DFT results

rev-vdW-DF2 gives Ge substituting for one Si atom at a depth of 4.1 Å in Si-terminated NbSi2(10-12) a height of Ge above the clean surface's top atoms of -4.12 Å, a displacement of Ge from the lattice site of 0.03 Å, a distance from Ge to the nearest Si of 2.61 Å, a distance from Ge to the nearest Nb of 2.61 Å, a Bader charge of Ge of -0.45 e and a largest displacement of a host atom of 0.04 Å.